Simulation summary

- reaction Ru(CH2CHCHCH2)(PhEt)* → Ru(CH2CHCHCH2)* + PhEt* on Ru(10-15) precovered with 1.2 PhEt per nm², 1.69 nm² cell, PhEt: ethylbenzene: harmonic transition-state theory on RPBE//rev-vdW-DF2 (remark: the barrier may be too high, as the path starts above the reactants' lowest state; the saddle has no imaginary mode on a rigid slab; may be too fast, as any rise to the separated fragments isn't counted) base-10 logarithm of the reaction probability per incident gas molecule at 300 °C, if not blocked by the layer -0.1
- surface reaction NH3_ads → NH2_ads + H_ads on Mo(321) with 7.2 × 10¹⁴ cm⁻² of preadsorbed Br, 1.11 nm² cell: harmonic transition-state theory on r2SCAN+rVV10//rev-vdW-DF2 (remark: the same calculation in rev-vdW-DF2 missed its lab check on clean surfaces' barriers; any barrier to entering the layer is left out) base-10 logarithm of the reaction probability per incident gas molecule at 300 °C, if not blocked by the layer -0.4